hexagonal ditungsten trinitride, under 3 GPa / rVV10 / near-Fermi-level density of states (DOS, window half-width ≈ 0.2 eV) 0.397 states/eV per atom
orthorhombic Ca₂Zn₄AlGa₃ (C222), cell parameters taken from Ca₂Zn₄AlSn₃ / HSEsol / near-Fermi-level density of states (DOS, window half-width ≈ 0.2 eV) 0.341 states/eV per atom
cubic NiGe (nickel germanide) (P2₁3), uniaxial strain ∥ [111]: -2% / PBEsol (remark: doubtful: the average over energy may be far from the value at the Fermi level itself, and can even change the other way) / near-Fermi-level density of states (DOS, window half-width ≈ 0.2 eV) 0.409 states/eV per atom
orthorhombic Sc₆TeSe (Amm2), (001) plane strained biaxially by +2% / HSE06 (remark: doubtful: the average over energy may be far from the value at the Fermi level itself, and can even change the other way) / near-Fermi-level density of states (DOS, window half-width ≈ 0.2 eV) 0.845 states/eV per atom